Task: estimate the DFT (PBE) result for the (100) surface of HfZr5N6 (C2/m) (13.8 Å film).
Answer: work function 2.21 eV